compound	symmetry	functional	formation energy per atom [eV/atom]
Co9Si2Sm	I4_1/amd	DFT (r2SCAN)	-0.2
Cl6HgPd	P-31c	r²SCAN+rVV10	-0.7
Ba2F2NiTe2	P-4m2	DFT (r2SCAN)	-2.4
La3Ir8In	R3m	DFT (r2SCAN)	-0.6
Br6DyNa3	R3	r²SCAN+rVV10	-1.9
Ba2Cl2CoO6Se2	Pnnm	r²SCAN+U	-2.0
Cr2F8Mn	I-42m	r²SCAN+U	-3.0
HgPrRbTe3	Cmcm	r²SCAN+rVV10	-1.2
Cu2SiSr	R-3m	DFT (r2SCAN)	-0.3
C6H12O6	P-1	r²SCAN+rVV10	-0.6
PYZr	I4/mmm	DFT (r2SCAN)	-1.2
FeHfNbSi2	C2/m	DFT (r2SCAN)	-0.6